Computed values

With r²SCAN, we obtain for Sn2Mg5 (Ibam, #72) a Vzz(Sn) of -4.21 ×10²¹ V/m² and an EFG asymmetry (Sn) of 0.70.